First-principles data

| crystal | case | method | remark | diffusion barrier for 10 Å of travel starting at the global-minimum site [eV] |
|---|---|---|---|---|
| interstitial Cu atom in phosphosilicate glass with P/Si ratio 1/8 | charge 0, mean over cells | HSE06 on r2SCAN geometries | not checked against measurements; the glass is a bond-switching model | 1.01 |
| interstitial Ir in amorphous SrTiO3 | charge +1, mean over cells | r2SCAN | not checked against measurements; a learned potential made the glass | 3.16 |
| interstitial W in amorphous Zr2Al2O7 | charge +5, mean over cells | HSE06 on r2SCAN geometries | not checked against measurements; a learned potential made the glass; a saddle is unconfirmed; a lower path may be missing | 8.05 |
| an extra Co atom in amorphous Y2O3 | charge 0, mean over cells | DD-PBE0 on r2SCAN geometries | not checked against measurements; a learned potential made the glass | 2.54 |
| interstitial Au in amorphous HfSiO4 | charge +1, mean over cells | HSE06 on r2SCAN geometries | not checked against measurements; a learned potential made the glass; a lower path may be missing | 1.32 |
| an extra Zr atom in hydrogenated amorphous silicon carbonitride (SiCN:H) with 39% H | charge 0, mean over cells | r2SCAN+rVV10 on r2SCAN geometries | not checked against measurements; the glass is a bond-switching model; a lower path may be missing | 5.35 |
| extra La atom in borosilicate glass with four B to 15 Si | charge +1, mean over cells | r2SCAN | not checked against measurements; the glass is a bond-switching model; a lower path may be missing; an electronic state is unsure | 2.35 |
| interstitial Ir in amorphous GeO2 | charge 0, mean over cells | PBEsol on r2SCAN geometries | not checked against measurements; a learned potential made the glass | 2.85 |
| interstitial Ag in organosilicate glass (SiCOH), CH3/Si = 1/3 | charge +1, mean over cells | HSE06 on r2SCAN geometries | not checked against measurements; the glass is a bond-switching model | 0.43 |
| added iridium atom in amorphous SiOₓ at x = 1.75 | charge 0, mean over cells | HSE06 on r2SCAN geometries | not checked against measurements; the glass is a bond-switching model | 3.28 |
| interstitial Na in amorphous GeS2 | charge +1, mean over cells | DD-PBE0 on r2SCAN geometries | not checked against measurements; a learned potential made the glass; the guest binds to a flaw of the glass in some cells | 0.38 |
| low-density a-SiO2 with one extra Ga atom | charge +1, mean over cells | r2SCAN+rVV10 on r2SCAN geometries | not checked against measurements; the glass is a bond-switching model | 0.37 |
| an extra K atom in amorphous HfAl2O5 | charge +1, mean over cells | DD-PBE0 on r2SCAN geometries | not checked against measurements; a learned potential made the glass; the glass settles at the lowest site, which raises the barrier; a lower path may be missing | 3.56 |
| interstitial Ni in amorphous La2Si2O7 | charge +1, mean over cells | r2SCAN | not checked against measurements; a learned potential made the glass; may be too low, as a lower state was found; a lower path may be missing | 1.72 |
| interstitial Al in amorphous GeSe2 | charge +1, mean over cells | PBEsol on r2SCAN geometries | not checked against measurements; a learned potential made the glass; the guest binds to a flaw of the glass in some cells; a lower path may be missing | 2.17 |
| an extra Ge atom in amorphous SiO2 with one OH group to six Si | charge 0, mean over cells | r2SCAN | not checked against measurements; the glass is a bond-switching model | 3.08 |
| interstitial Ba in amorphous La2O3 | charge +2, mean over cells | DD-PBE0 on r2SCAN geometries | not checked against measurements; a learned potential made the glass; the glass settles at the lowest site, which raises the barrier; a lower path may be missing | 4.32 |
| interstitial Ni in amorphous Y2Si2O7 | charge 0, mean over cells | DD-PBE0 on r2SCAN geometries | not checked against measurements; a learned potential made the glass; an electronic state is unsure; may be too low, as a lower state was found | 1.67 |
| interstitial Ir impurity in hydrogenated silicon carbonitride dielectric (amorphous SiCN:H, [H] = 21 at.%) | charge +1, mean over cells | DD-PBE0 on r2SCAN geometries | not checked against measurements; the glass is a bond-switching model; a saddle is unconfirmed; the guest binds to a flaw of the glass in some cells; a lower path may be missing | 5.97 |
| interstitial Co atom in phosphosilicate glass with P/Si ratio 1/8 | charge +1, mean over cells | DD-PBE0 on r2SCAN geometries | not checked against measurements; the glass is a bond-switching model | 1.13 |
| an extra In atom in amorphous La2Si2O7 | charge +1, mean over cells | r2SCAN | not checked against measurements; a learned potential made the glass; a lower path may be missing | 2.59 |
| single Ir interstitial in silicon-rich amorphous SiN:H with 13% H content | charge 0, mean over cells | r2SCAN | not checked against measurements; the glass is a bond-switching model; a lower path may be missing | 4.24 |